Calculated properties

| crystal | case | theory | remark | result |
|---|---|---|---|---|
| methyl-functionalized amorphous SiO2 (model of SiOCH) with 2.8 Si-CH3/nm² and 1.4 OH/nm² | reaction O-H* + Ru(dmbd)(CO)3 → O-Ru(CO)3(dmbd·H)* (Ru(dmbd)(CO)3 = tricarbonyl(2,3-dimethylbutadiene)ruthenium), 1.45 nm² cell, gas at 10 Pa | transition-state theory on optB88-vdW//r2SCAN+rVV10 | r2SCAN+rVV10 missed its lab check on sticking probabilities; a lower path may exist; one patch of a glass that a learned potential made; the product can fall back, so it assumes a further step that takes 1 s; the slab may have a lower form | log10(r_net / s⁻¹) per site at 150 °C, competing reactions neglected -6.3; log10(r_net / s⁻¹) per site at 250 °C, competing reactions neglected -7.4; log10(r_net / s⁻¹) per site at 350 °C, competing reactions neglected -8.6; log10(r_net / s⁻¹) per site at 450 °C, competing reactions neglected -9.5 |
| pristine Ru(0001) | reaction [C6H17N2Si]* + Hf(NEtMe)4 → NEtMe* + [C6H17N2Si]Hf(NEtMe)3* (Hf(NEtMe)4 = tetrakis(ethylmethylamido)hafnium) at a full inhibitor layer of bis(dimethylamino)dimethylsilane (bound by SiMe2(NMe2)2 → SiC6H17N2* + ½ H2; 1.9 per nm²), less one molecule per cell,, 1.57 nm² cell, gas at 10 Pa | transition-state theory on rev-vdW-DF2//r2SCAN+rVV10 | not checked against measurements; from a constrained structure, not a true saddle; the final products' energy is unknown; with estimated vibrations | log10(r_net / s⁻¹) per site at 150 °C, competing reactions neglected -24.8; log10(r_net / s⁻¹) per site at 250 °C, competing reactions neglected -21.4; log10(r_net / s⁻¹) per site at 350 °C, competing reactions neglected -19.0 |
| a-Si3N4 slab terminated by NH2 (4.3 nm⁻²) and NH (4.3 nm⁻²) | reaction Si(nBu)(OH)3 → C4H11O3Si* + H* (by O-H scission, opening one of the surface's Si-N bonds; Si(nBu)(OH)3 = butyltrihydroxysilane), 1.16 nm² cell, gas at 10 Pa | transition-state theory on rev-vdW-DF2//r2SCAN+rVV10 | this method missed its lab check on sticking probabilities; crowded by its periodic images; its edge-sharing tetrahedra may be unusually reactive; one patch of a glass that a learned potential made; the product can fall back, so it assumes a further step that takes 1 s; the slab has a lower form | log10(r_net / s⁻¹) per site at 150 °C, competing reactions neglected -0.3; log10(r_net / s⁻¹) per site at 250 °C, competing reactions neglected -1.0; log10(r_net / s⁻¹) per site at 350 °C, competing reactions neglected -2.6; log10(r_net / s⁻¹) per site at 450 °C, competing reactions neglected -4.6 |
| pristine W(110) | reaction Hf(NEtMe)4 → Hf(NEtMe)3* + NEtMe* (Hf(NEtMe)4 = tetrakis(ethylmethylamido)hafnium) at a full inhibitor layer of pyridine (bound by pyridine → C5H4N* + ½ H2; 4.7 per nm²), 1.48 nm² cell, gas at 10 Pa | transition-state theory on r2SCAN+rVV10 | not checked against measurements; from a constrained structure, not a true saddle; the final products' energy is unknown; the inhibitors move aside, over an unknown barrier; with estimated vibrations | log10(r_net / s⁻¹) per site at 150 °C, competing reactions neglected -60.8; log10(r_net / s⁻¹) per site at 250 °C, competing reactions neglected -50.5; log10(r_net / s⁻¹) per site at 350 °C, competing reactions neglected -43.5 |
| amorphous HfO2 surface bearing 6.7 OH groups per nm² | reaction O-[C4H12NSi]* + Hf(OtBu)4 → O-Hf(OtBu)3* + [C4H12NSi]OtBu (Hf(OtBu)4 = tetrakis(tert-butoxo)hafnium) at a full inhibitor layer of bis(dimethylamino)dimethylsilane (bound by SiMe2(NMe2)2 + H* → SiC4H12N* + C2H7N; 1.7 per nm²), 1.19 nm² cell, gas at 10 Pa | transition-state theory on rev-vdW-DF2//r2SCAN+rVV10 | not checked against measurements; crowded by its periodic images; from a constrained structure, not a true saddle; one patch of a glass that a learned potential made; the separated products may be too high; with estimated vibrations | log10(r_net / s⁻¹) per site at 150 °C, competing reactions neglected -25.0; log10(r_net / s⁻¹) per site at 250 °C, competing reactions neglected -21.0; log10(r_net / s⁻¹) per site at 350 °C, competing reactions neglected -18.3 |
| amorphous Al2O3 surface bearing 7.2 OH groups per nm² | reaction [C2H2N3]* + Mo(CO)6 → [C2H2N3]Mo(CO)5* + CO at a full inhibitor layer of 1,2,4-triazole (bound by triazole + OH* → C2H2N3* + H2O; 2.7 per nm²), 1.11 nm² cell, gas at 10 Pa | transition-state theory on optB88-vdW//r2SCAN+rVV10 | not checked against measurements; an unconfirmed saddle; one patch of a glass that a learned potential made; the slab has a lower form; with estimated vibrations | log10(r_net / s⁻¹) per site at 150 °C, competing reactions neglected -9.7; log10(r_net / s⁻¹) per site at 250 °C, competing reactions neglected -7.8; log10(r_net / s⁻¹) per site at 350 °C, competing reactions neglected -6.5 |